Computed values

crystal; system; method; remark; ¹⁷O C_Q [MHz]
InGaZnO4 with an amorphous structure; O atom (bonded to 3 In and 1 Zn at 2.06 to 2.41 Å), pristine, quenched model 1; r2SCAN with semicore states; "such values missed their lab check; a learned potential made the glass; the sign means little, as η is near 1"; -2.10